Calculated properties

Formula & System & Theory & Remark & Result \\
\hline
a-Si:H with C_H = 10 at.% (simulation cell: H$_{12}$Si$_{108}$) & reaction Si-H + H2O → Si-OH + H2 of one molecule with one Si-H bond, at one 1.5 Å bond picked as typical, with the attacked Si bonded to 2 H and 2 Si, and the leaving H to 1 Si & r²SCAN+rVV10 & this method missed its lab check on reaction energies; a learned potential made the glass; some cells of the glass have a lower form & change in Gibbs free energy for reaction plus byproduct release to the gas at 1 bar per gaseous species and 25 °C -0.68 eV; change in Gibbs free energy for reaction plus byproduct release to the gas at 1 bar per gaseous species and 400 °C -0.57 eV; change in Gibbs free energy for reaction plus byproduct release to the gas at 1 bar per gaseous species and 900 °C -0.48 eV \\
ZrO$_{2}$ with an amorphous structure & reaction Zr-O + NH3 → Zr-NH2 + H-O of one molecule with one Zr-O bond, at one 2.03 Å bond picked for a low transition state, with the attacked Zr bonded to 7 O, and the leaving O to 3 Zr at angles of 106° and 110° to the bond & r²SCAN+rVV10 & this method missed its lab check on reaction energies; a learned potential made the glass; other bonds change too; the search is unsure in glasses with a metal; the attacked bond doesn't fully break & ΔG$_{r}$ (T = 25 °C, p$_{i}$ = 1 bar for every gas) 0.52 eV; ΔG$_{r}$ (T = 400 °C, p$_{i}$ = 1 bar for every gas) 1.18 eV; ΔG$_{r}$ (T = 900 °C, p$_{i}$ = 1 bar for every gas) 2.00 eV \\
OSG (SiCOH) with two methyl groups per three Si atoms (modeled as Si$_{27}$C$_{18}$O$_{45}$H$_{54}$) & reaction Si-CH3 + NH3 → Si-NH2 + CH4 of one molecule with one Si-CH3 bond, at one 1.84 Å bond picked as typical, with the attacked Si bonded to 3 O and 1 C, and the leaving C to 3 H and 1 Si at angles of 109°, 110° and 113° to the bond & r²SCAN+rVV10 & this method missed its lab check on reaction energies; the glass is a bond-switching model & change in Gibbs free energy for reaction plus byproduct release to the gas at 1 bar per gaseous species and 25 °C -0.69 eV; change in Gibbs free energy for reaction plus byproduct release to the gas at 1 bar per gaseous species and 400 °C -0.65 eV; change in Gibbs free energy for reaction plus byproduct release to the gas at 1 bar per gaseous species and 900 °C -0.59 eV \\
Al$_{2}$O$_{3}$ with an amorphous structure & reaction Al-O + HF → Al-F + H-O of one molecule with one Al-O bond, at one 1.74 Å bond picked as typical, with the attacked Al bonded to 4 O, and the leaving O to 3 Al at angles of 114° and 116° to the bond & r²SCAN+rVV10 & this method missed its lab check on reaction energies; a learned potential made the glass; other bonds change too; the search is unsure in glasses with a metal; the molecule splits at another bond first; the attacked bond doesn't fully break & ΔG$_{r}$ (T = 25 °C, p$_{i}$ = 1 bar for every gas) 0.89 eV; ΔG$_{r}$ (T = 400 °C, p$_{i}$ = 1 bar for every gas) 1.48 eV; ΔG$_{r}$ (T = 900 °C, p$_{i}$ = 1 bar for every gas) 2.25 eV \\
hydrogenated amorphous silicon carbonitride (SiCN:H) with 39% H (modelled as Si36N22C28H54) & reaction Si-CH3 + HBr → Si-Br + CH4 of one molecule with one Si-CH3 bond, at one 1.86 Å bond picked as typical, with the attacked Si bonded to 2 N and 2 C, and the leaving C to 3 H and 1 Si at angles of 110°, 110° and 113° to the bond & r²SCAN+rVV10 & this method missed its lab check on reaction energies; the glass is a bond-switching model & change in Gibbs free energy for reaction plus byproduct release to the gas at 1 bar per gaseous species and 25 °C -1.15 eV; change in Gibbs free energy for reaction plus byproduct release to the gas at 1 bar per gaseous species and 400 °C -1.11 eV; change in Gibbs free energy for reaction plus byproduct release to the gas at 1 bar per gaseous species and 900 °C -1.02 eV \\
amorphous SiN:H containing 20 at.% hydrogen (modeled as Si$_{44}$N$_{62}$H$_{26}$) & reaction Si-H + CH3OH → Si-OCH3 + H2 of one molecule with one Si-H bond, at one 1.47 Å bond picked for a low transition state, with the attacked Si bonded to 1 H and 3 N, and the leaving H to 1 Si & r²SCAN+rVV10 & this method missed its lab check on reaction energies; the glass is a bond-switching model & change in Gibbs free energy for reaction plus byproduct release to the gas at 1 bar per gaseous species and 25 °C -0.90 eV; change in Gibbs free energy for reaction plus byproduct release to the gas at 1 bar per gaseous species and 400 °C -0.69 eV; change in Gibbs free energy for reaction plus byproduct release to the gas at 1 bar per gaseous species and 900 °C -0.47 eV \\
TiO$_{2}$ with an amorphous structure & reaction Ti-O + HF → Ti-F + H-O of one molecule with one Ti-O bond, at one 2.17 Å bond picked as typical, with the attacked Ti bonded to 6 O, and the leaving O to 3 Ti at angles of 102° and 112° to the bond & r²SCAN+rVV10 & this method missed its lab check on reaction energies; a learned potential made the glass; other bonds change too; the search is unsure in glasses with a metal; the molecule splits at another bond first; the attacked bond doesn't fully break & ΔG$_{r}$ (T = 25 °C, p$_{i}$ = 1 bar for every gas) 0.56 eV; ΔG$_{r}$ (T = 400 °C, p$_{i}$ = 1 bar for every gas) 1.16 eV; ΔG$_{r}$ (T = 900 °C, p$_{i}$ = 1 bar for every gas) 1.95 eV \\
amorphous Al2SiO5 & reaction Si-O + HF → Si-F + H-O of one molecule with one Si-O bond, at one 1.57 Å bond picked for a low transition state, with the attacked Si bonded to 4 O, and the leaving O to 1 Si and 1 Al at an angle of 121° to the bond & r²SCAN+rVV10 & this method missed its lab check on reaction energies; a learned potential made the glass; other bonds change too; the search is unsure in glasses with a metal; the attacked bond doesn't fully break & ΔG$_{r}$ (T = 25 °C, p$_{i}$ = 1 bar for every gas) -0.22 eV; ΔG$_{r}$ (T = 400 °C, p$_{i}$ = 1 bar for every gas) 0.37 eV; ΔG$_{r}$ (T = 900 °C, p$_{i}$ = 1 bar for every gas) 1.13 eV \\
Si$_{32}$P$_{4}$O$_{74}$ model of phosphosilicate glass with one phosphorus atom per eight silicon atoms & reaction P-O + H2 → P-H + H-O of one molecule with one P-O bond, at one 1.58 Å bond picked for a low product, with the attacked P bonded to 4 O, and the leaving O to 1 P and 1 Si at an angle of 147° to the bond & r²SCAN+rVV10 & this method missed its lab check on reaction energies; the glass is a bond-switching model & ΔG$_{r}$ (T = 25 °C, p$_{i}$ = 1 bar for every gas) 0.42 eV; ΔG$_{r}$ (T = 400 °C, p$_{i}$ = 1 bar for every gas) 0.89 eV; ΔG$_{r}$ (T = 900 °C, p$_{i}$ = 1 bar for every gas) 1.51 eV \\
Si$_{2}$N$_{2}$O with an amorphous structure & reaction Si-O + H2 → Si-H + H-O of one molecule with one Si-O bond, at one 1.65 Å bond picked as typical, with the attacked Si bonded to 1 O and 3 N, and the leaving O to 2 Si at an angle of 115° to the bond & r²SCAN+rVV10 & this method missed its lab check on reaction energies; a learned potential made the glass; other bonds change too & ΔG$_{r}$ (T = 25 °C, p$_{i}$ = 1 bar for every gas) 2.76 eV; ΔG$_{r}$ (T = 400 °C, p$_{i}$ = 1 bar for every gas) 3.26 eV; ΔG$_{r}$ (T = 900 °C, p$_{i}$ = 1 bar for every gas) 3.93 eV \\
HfAl$_{2}$O$_{5}$ with an amorphous structure & reaction Hf-O + H2O → Hf-OH + H-O of one molecule with one Hf-O bond, at one 2.08 Å bond picked as typical, with the attacked Hf bonded to 7 O, and the leaving O to 1 Al and 3 Hf at angles of 100°, 100° and 115° to the bond & r²SCAN+rVV10 & this method missed its lab check on reaction energies; a learned potential made the glass; other bonds change too; the search is unsure in glasses with a metal; the molecule falls apart with no barrier; the attacked bond doesn't fully break & ΔG$_{r}$ (T = 25 °C, p$_{i}$ = 1 bar for every gas) 0.43 eV; ΔG$_{r}$ (T = 400 °C, p$_{i}$ = 1 bar for every gas) 1.07 eV; ΔG$_{r}$ (T = 900 °C, p$_{i}$ = 1 bar for every gas) 1.87 eV \\
borophosphosilicate glass with three B and two P to 14 Si (modelled as Si28B6P4O75) & reaction Si-O + H2O → Si-OH + H-O of one molecule with one Si-O bond, at one 1.62 Å bond picked for a low transition state, with the attacked Si bonded to 4 O, and the leaving O to 2 Si at an angle of 144° to the bond & r²SCAN+rVV10 & this method missed its lab check on reaction energies; the glass is a bond-switching model & ΔG$_{r}$ (T = 25 °C, p$_{i}$ = 1 bar for every gas) 0.09 eV; ΔG$_{r}$ (T = 400 °C, p$_{i}$ = 1 bar for every gas) 0.70 eV; ΔG$_{r}$ (T = 900 °C, p$_{i}$ = 1 bar for every gas) 1.47 eV \\
amorphous Si3N4 & reaction Si-N + HF → Si-F + H-N of one molecule with one Si-N bond, at one 1.66 Å bond picked for a low transition state, with the attacked Si bonded to 4 N, and the leaving N to 3 Si at angles of 113° and 121° to the bond & r²SCAN+rVV10 & this method missed its lab check on reaction energies; a learned potential made the glass; the attacked bond doesn't fully break & ΔG$_{r}$ (T = 25 °C, p$_{i}$ = 1 bar for every gas) -1.19 eV; ΔG$_{r}$ (T = 400 °C, p$_{i}$ = 1 bar for every gas) -0.60 eV; ΔG$_{r}$ (T = 900 °C, p$_{i}$ = 1 bar for every gas) 0.18 eV \\
amorphous SiBCN containing 8 atomic percent hydrogen (modeled as Si$_{28}$B$_{24}$N$_{54}$C$_{8}$H$_{10}$) & reaction B-N + NH3 → B-NH2 + H-N of one molecule with one B-N bond, at one 1.45 Å bond picked as typical, with the attacked B bonded to 2 N and 1 C, and the leaving N to 1 B and 2 Si at angles of 104° and 116° to the bond & r²SCAN+rVV10 & this method missed its lab check on reaction energies; the glass is a bond-switching model; other bonds change too; this glass's gap and easiest reactions may be those of defects; the attacked bond doesn't fully break & ΔG$_{r}$ (T = 25 °C, p$_{i}$ = 1 bar for every gas) 0.84 eV; ΔG$_{r}$ (T = 400 °C, p$_{i}$ = 1 bar for every gas) 1.55 eV; ΔG$_{r}$ (T = 900 °C, p$_{i}$ = 1 bar for every gas) 2.45 eV \\
fluorinated silicate glass (SiOF) containing 7 at.% F (Si$_{36}$F$_{8}$O$_{68}$ cell) & reaction Si-F + NH3 → Si-NH2 + HF of one molecule with one Si-F bond, at one 1.58 Å bond picked as typical, with the attacked Si bonded to F at 1.58, O at 1.60, O at 1.61 and O at 1.61 Å, and the leaving F to 1 Si & r²SCAN+rVV10 & this method missed its lab check on reaction energies; the glass is a bond-switching model & change in Gibbs free energy for reaction plus byproduct release to the gas at 1 bar per gaseous species and 25 °C 0.76 eV; change in Gibbs free energy for reaction plus byproduct release to the gas at 1 bar per gaseous species and 400 °C 0.76 eV; change in Gibbs free energy for reaction plus byproduct release to the gas at 1 bar per gaseous species and 900 °C 0.72 eV \\
amorphous SiO$_{2}$ with one OH group per six Si atoms (Si$_{36}$O$_{75}$H$_{6}$ model) & reaction Si-O + NH3 → Si-NH2 + H-O of one molecule with one Si-O bond, at one 1.63 Å bond picked for a low transition state, with the attacked Si bonded to 4 O, and the leaving O to 2 Si at an angle of 138° to the bond & r²SCAN+rVV10 & this method missed its lab check on reaction energies; the glass is a bond-switching model & ΔG$_{r}$ (T = 25 °C, p$_{i}$ = 1 bar for every gas) 0.52 eV; ΔG$_{r}$ (T = 400 °C, p$_{i}$ = 1 bar for every gas) 1.13 eV; ΔG$_{r}$ (T = 900 °C, p$_{i}$ = 1 bar for every gas) 1.89 eV \\
SiCO glass without hydrogen (carbon content 9 at.%, represented by Si$_{42}$C$_{10}$O$_{64}$) & reaction Si-C + H2O → Si-OH + H-C of one molecule with one Si-C bond, at one 2.05 Å bond picked for a low transition state, with the attacked Si bonded to 2 O and 2 C, and the leaving C to 4 Si at angles of 100°, 101° and 113° to the bond & r²SCAN+rVV10 & this method missed its lab check on reaction energies; the glass is a bond-switching model & ΔG$_{r}$ (T = 25 °C, p$_{i}$ = 1 bar for every gas) -0.49 eV; ΔG$_{r}$ (T = 400 °C, p$_{i}$ = 1 bar for every gas) 0.17 eV; ΔG$_{r}$ (T = 900 °C, p$_{i}$ = 1 bar for every gas) 1.02 eV \\
hydrogenated amorphous silicon carbon nitride (SiCN:H) with 21 at.% H (model composition Si$_{46}$N$_{32}$C$_{26}$H$_{28}$) & reaction Si-H + NH3 → Si-NH2 + H2 of one molecule with one Si-H bond, at one 1.49 Å bond picked as typical, with the attacked Si bonded to 1 H, 1 N and 2 C, and the leaving H to 1 Si & r²SCAN+rVV10 & this method missed its lab check on reaction energies; the glass is a bond-switching model; other bonds change too; this glass's gap and easiest reactions may be those of defects & change in Gibbs free energy for reaction plus byproduct release to the gas at 1 bar per gaseous species and 25 °C -0.14 eV; change in Gibbs free energy for reaction plus byproduct release to the gas at 1 bar per gaseous species and 400 °C -0.03 eV; change in Gibbs free energy for reaction plus byproduct release to the gas at 1 bar per gaseous species and 900 °C 0.06 eV \\
Si$_{4}$O$_{5}$N$_{2}$ with an amorphous structure & reaction Si-O + NH3 → Si-NH2 + H-O of one molecule with one Si-O bond, at one 1.67 Å bond picked for a low transition state and for a low product, with the attacked Si bonded to 3 O and 1 N, and the leaving O to 2 Si at an angle of 91° to the bond & r²SCAN+rVV10 & this method missed its lab check on reaction energies; a learned potential made the glass; other bonds change too & ΔG$_{r}$ (T = 25 °C, p$_{i}$ = 1 bar for every gas) -0.05 eV; ΔG$_{r}$ (T = 400 °C, p$_{i}$ = 1 bar for every gas) 0.60 eV; ΔG$_{r}$ (T = 900 °C, p$_{i}$ = 1 bar for every gas) 1.42 eV \\
amorphous InGaZnO4 & reaction Ga-O + HF → Ga-F + H-O of one molecule with one Ga-O bond, at one 1.9 Å bond picked as typical, with the attacked Ga bonded to 5 O, and the leaving O to 1 Ga and 3 In at angles of 95°, 97° and 134° to the bond & r²SCAN+rVV10 & this method missed its lab check on reaction energies; a learned potential made the glass; other bonds change too; the search is unsure in glasses with a metal; the molecule falls apart with no barrier; the attacked bond doesn't fully break & ΔG$_{r}$ (T = 25 °C, p$_{i}$ = 1 bar for every gas) 0.35 eV; ΔG$_{r}$ (T = 400 °C, p$_{i}$ = 1 bar for every gas) 0.93 eV; ΔG$_{r}$ (T = 900 °C, p$_{i}$ = 1 bar for every gas) 1.68 eV \\
a-SiC:H with 42 at.% H (modeled as Si$_{40}$C$_{44}$H$_{60}$) & reaction Si-H + NH3 → Si-NH2 + H2 of one molecule with one Si-H bond, at one 1.49 Å bond picked for a low transition state, with the attacked Si bonded to 1 H and 3 C, and the leaving H to 1 Si & r²SCAN+rVV10 & this method missed its lab check on reaction energies; the glass is a bond-switching model & change in Gibbs free energy for reaction plus byproduct release to the gas at 1 bar per gaseous species and 25 °C -0.49 eV; change in Gibbs free energy for reaction plus byproduct release to the gas at 1 bar per gaseous species and 400 °C -0.39 eV; change in Gibbs free energy for reaction plus byproduct release to the gas at 1 bar per gaseous species and 900 °C -0.32 eV \\
AlN with an amorphous structure & reaction Al-N + HBr → Al-Br + H-N of one molecule with one Al-N bond, at one 2.06 Å bond picked as typical, with the attacked Al bonded to 4 N, and the leaving N to 5 Al at angles of 90°, 96°, 110° and 154° to the bond & r²SCAN+rVV10 & this method missed its lab check on reaction energies; a learned potential made the glass; other bonds change too; the search is unsure in glasses with a metal; the molecule falls apart with no barrier; the attacked bond doesn't fully break; includes a lasting rearrangement of the glass & ΔG$_{r}$ (T = 25 °C, p$_{i}$ = 1 bar for every gas) 4.15 eV; ΔG$_{r}$ (T = 400 °C, p$_{i}$ = 1 bar for every gas) 4.79 eV; ΔG$_{r}$ (T = 900 °C, p$_{i}$ = 1 bar for every gas) 5.62 eV \\
Ta$_{3}$N$_{5}$ with an amorphous structure & reaction Ta-N + HF → Ta-F + H-N of one molecule with one Ta-N bond, at one 1.96 Å bond picked for a low transition state, with the attacked Ta bonded to 5 N, and the leaving N to 3 Ta at angles of 98° and 151° to the bond & r²SCAN+rVV10 & this method missed its lab check on reaction energies; a learned potential made the glass; other bonds change too; the search is unsure in glasses with a metal; the molecule falls apart with no barrier; the attacked bond doesn't fully break & ΔG$_{r}$ (T = 25 °C, p$_{i}$ = 1 bar for every gas) -0.39 eV; ΔG$_{r}$ (T = 400 °C, p$_{i}$ = 1 bar for every gas) 0.18 eV; ΔG$_{r}$ (T = 900 °C, p$_{i}$ = 1 bar for every gas) 0.92 eV \\
densified vitreous SiO$_{2}$ & reaction Si-O + H2O → Si-OH + H-O of one molecule with one Si-O bond, at one 1.62 Å bond picked for a low transition state, with the attacked Si bonded to 4 O, and the leaving O to 2 Si at an angle of 138° to the bond & r²SCAN+rVV10 & this method missed its lab check on reaction energies; the glass is a bond-switching model & ΔG$_{r}$ (T = 25 °C, p$_{i}$ = 1 bar for every gas) -0.22 eV; ΔG$_{r}$ (T = 400 °C, p$_{i}$ = 1 bar for every gas) 0.39 eV; ΔG$_{r}$ (T = 900 °C, p$_{i}$ = 1 bar for every gas) 1.17 eV \\
HfSiO$_{4}$ with an amorphous structure & reaction Si-O + H2 → Si-H + H-O of one molecule with one Si-O bond, at one 1.6 Å bond picked for a low product, with the attacked Si bonded to 4 O, and the leaving O to 2 Si at an angle of 130° to the bond & r²SCAN+rVV10 & this method missed its lab check on reaction energies; a learned potential made the glass; the search is unsure in glasses with a metal; the attacked bond doesn't fully break & ΔG$_{r}$ (T = 25 °C, p$_{i}$ = 1 bar for every gas) 0.77 eV; ΔG$_{r}$ (T = 400 °C, p$_{i}$ = 1 bar for every gas) 1.27 eV; ΔG$_{r}$ (T = 900 °C, p$_{i}$ = 1 bar for every gas) 1.94 eV \\
organosilicate glass (SiCOH) with one methyl group to three Si (modelled as Si30C10O55H30) & reaction Si-O + H2 → Si-H + H-O of one molecule with one Si-O bond, at one 1.62 Å bond picked for a low transition state, with the attacked Si bonded to 4 O, and the leaving O to 2 Si at an angle of 122° to the bond & r²SCAN+rVV10 & this method missed its lab check on reaction energies; the glass is a bond-switching model & ΔG$_{r}$ (T = 25 °C, p$_{i}$ = 1 bar for every gas) 1.45 eV; ΔG$_{r}$ (T = 400 °C, p$_{i}$ = 1 bar for every gas) 1.91 eV; ΔG$_{r}$ (T = 900 °C, p$_{i}$ = 1 bar for every gas) 2.53 eV \\
MgSiO$_{3}$ with an amorphous structure & reaction Mg-O + HF → Mg-F + H-O of one molecule with one Mg-O bond, at one 2.35 Å bond picked as typical, with the attacked Mg bonded to 6 O, and the leaving O to 1 Si and 3 Mg at angles of 79°, 113° and 126° to the bond & r²SCAN+rVV10 & this method missed its lab check on reaction energies; a learned potential made the glass; other bonds change too; the search is unsure in glasses with a metal; the molecule falls apart with no barrier & ΔG$_{r}$ (T = 25 °C, p$_{i}$ = 1 bar for every gas) -0.13 eV; ΔG$_{r}$ (T = 400 °C, p$_{i}$ = 1 bar for every gas) 0.45 eV; ΔG$_{r}$ (T = 900 °C, p$_{i}$ = 1 bar for every gas) 1.19 eV \\
organosilicate glass (SiCOH) with CH2 as a quarter of its bridges (modelled as Si32C16O48H32) & reaction Si-O + H2O → Si-OH + H-O of one molecule with one Si-O bond, at one 1.62 Å bond picked for a low product, with the attacked Si bonded to 4 O, and the leaving O to 2 Si at an angle of 162° to the bond & r²SCAN+rVV10 & this method missed its lab check on reaction energies; the glass is a bond-switching model & ΔG$_{r}$ (T = 25 °C, p$_{i}$ = 1 bar for every gas) 0.12 eV; ΔG$_{r}$ (T = 400 °C, p$_{i}$ = 1 bar for every gas) 0.74 eV; ΔG$_{r}$ (T = 900 °C, p$_{i}$ = 1 bar for every gas) 1.53 eV \\
Hf$_{2}$Si$_{2}$O$_{5}$N$_{2}$ with an amorphous structure & reaction Si-O + H2O → Si-OH + H-O of one molecule with one Si-O bond, at one 1.64 Å bond picked for a low transition state, with the attacked Si bonded to 3 O and 1 N, and the leaving O to 1 Si and 2 Hf at angles of 90° and 138° to the bond & r²SCAN+rVV10 & this method missed its lab check on reaction energies; a learned potential made the glass; other bonds change too; the search is unsure in glasses with a metal; the attacked bond doesn't fully break & ΔG$_{r}$ (T = 25 °C, p$_{i}$ = 1 bar for every gas) 0.06 eV; ΔG$_{r}$ (T = 400 °C, p$_{i}$ = 1 bar for every gas) 0.67 eV; ΔG$_{r}$ (T = 900 °C, p$_{i}$ = 1 bar for every gas) 1.44 eV \\
La$_{2}$Si$_{2}$O$_{7}$ with an amorphous structure & reaction La-O + H2O → La-OH + H-O of one molecule with one La-O bond, at one 2.43 Å bond picked as typical, with the attacked La bonded to 8 O, and the leaving O to 1 Si and 2 La at angles of 108° and 157° to the bond & r²SCAN+rVV10 & this method missed its lab check on reaction energies; a learned potential made the glass; other bonds change too; the search is unsure in glasses with a metal & ΔG$_{r}$ (T = 25 °C, p$_{i}$ = 1 bar for every gas) 0.16 eV; ΔG$_{r}$ (T = 400 °C, p$_{i}$ = 1 bar for every gas) 0.78 eV; ΔG$_{r}$ (T = 900 °C, p$_{i}$ = 1 bar for every gas) 1.55 eV \\
amorphous GeS2 & reaction S-S + HF → S-F + H-S of one molecule with one S-S bond, at one 2.05 Å bond picked as typical, with the attacked S bonded to 1 S and 1 Ge, and the leaving S to 2 S at an angle of 107° to the bond & r²SCAN+rVV10 & this method missed its lab check on reaction energies; a learned potential made the glass & ΔG$_{r}$ (T = 25 °C, p$_{i}$ = 1 bar for every gas) 1.69 eV; ΔG$_{r}$ (T = 400 °C, p$_{i}$ = 1 bar for every gas) 2.19 eV; ΔG$_{r}$ (T = 900 °C, p$_{i}$ = 1 bar for every gas) 2.81 eV \\
amorphous SiOCN containing 11 atomic percent hydrogen (modeled as Si$_{40}$O$_{40}$N$_{18}$C$_{10}$H$_{14}$) & reaction Si-N + NH3 → Si-NH2 + H-N of one molecule with one Si-N bond, at one 1.73 Å bond picked as typical, with the attacked Si bonded to 2 O, 1 N and 1 C, and the leaving N to 3 Si at angles of 116° and 118° to the bond & r²SCAN+rVV10 & this method missed its lab check on reaction energies; the glass is a bond-switching model; the attacked bond doesn't fully break & ΔG$_{r}$ (T = 25 °C, p$_{i}$ = 1 bar for every gas) 2.28 eV; ΔG$_{r}$ (T = 400 °C, p$_{i}$ = 1 bar for every gas) 2.93 eV; ΔG$_{r}$ (T = 900 °C, p$_{i}$ = 1 bar for every gas) 3.75 eV \\